## Ca2LaSbO6 [P21/c], (001) surface, 8.2 Å film
HISS+SOC results
remark: doubtful: the cells may differ in a second way, such as a distortion that only some of them made, so their differences needn't come from the stated change
EA: 1.0 eV

## Sr2CuCrO3S [P4/nmm], (100) surface, 7.7 Å film
hybrid DFT (HSE06) results
EA: 1.8 eV

## HfPt₄S₂Se₈ [Cm], sheet, 1 layer
HSEsol results
EA: 4.4 eV

## magnesium titanate(100) surface [P1̄], 15.1 Å film
r²SCAN+rVV10 results
EA: 1.8 eV

## Ge2STe [R3m], (11-20) surface, 4.0 Å film
hybrid DFT (HSE06) results
EA: 3.8 eV

## Sr₂OTe(110) surface [Cmcm], 4.1 Å film
DFT (r2SCAN) results
EA: 1.8 eV

## SrHN [Cmcm], (010) surface, 12.6 Å film
SCAN results
EA: 1.2 eV

## HfGeO4 [P-421m], (100) surface, 11.6 Å film
WC results
EA: 4.4 eV